First-principles data

Crystal  Space group  Case  Theory  Remark  Formation energy relative to that of off-center W on Co's site [eV]  Formation energy relative to that of W's most stable site (extreme Co-rich limit, where a native defect costs no energy) [eV]  Formation energy relative to that of W's most stable site (extreme Si-rich limit, where a native defect costs no energy) [eV]  Formation energy relative to that of W's most stable site (chemical potentials midway between their two extremes) [eV]
CoSi2  #225  cobalt-site vacancy paired with tungsten at an interstitial site, in a hole beside the vacant site  PBEsol  not checked against measurements  -0.41  1.25  0.39  0.82